First-principles data

loss of one F atom from adsorbed MoOF$_3$ to the Mo(321) surface, leaving MoOF$_2$* and F* by rev-vdW-DF2 => Mo-F distance in the transition state (breaking bond) 2.43 Å, magnitude of the transition state's imaginary frequency (rigid slab) 123 cm-1, net Bader charge on the adsorbate in the transition state -2.00 e, zero-point correction to the forward barrier -0.02 eV
the reaction MoF* → Mo* + F* on Mo/Si-terminated tetragonal MoSi2(110) by rev-vdW-DF2 => Mo-F distance in the transition state (breaking bond) 2.12 Å, magnitude of the transition state's imaginary frequency (rigid slab) 117 cm-1, net Bader charge on the adsorbate in the transition state -0.54 e, zero-point correction to the forward barrier -0.02 eV
MoF5* + SiI3* -> MoF4* + SiFI3* on Si-terminated Mo3Si (110) by rev-vdW-DF2 => Mo-F distance in the transition state (breaking bond) 2.20 Å, F-Si distance in the transition state (forming bond) 2.01 Å, magnitude of the transition state's imaginary frequency (rigid slab) 102 cm-1, net Bader charge on the adsorbate in the transition state -2.39 e, zero-point correction to the forward barrier -0.03 eV